First-principles data

At the DFT-HSE06 level, CsTl2H3F6 (space group #12) (remark: doubtful: it includes the strain energy of another functional's geometry) shows a mixing energy relative to CsHF2 and TlHF2 in the R-3m structure of 0.080 meV/atom.